Computed values

crystal	symmetry	case	theory	adsorption energy of S in the RPA [eV]
Cu2Rh3Sb	P-3m1	(11-20) face, sites: 1	RPA, on RPBE's structures	-1.80
BiNiSe	P213	(100) face, sites: 1	RPA, on RPBE's structures	-0.01